DFT results

crystal	space group	theory	remark	ΔHf [eV atom⁻¹]
AgHSe	Aem2, orthorhombic	r²SCAN	doubtful: it includes the strain energy of another functional's geometry	-0.1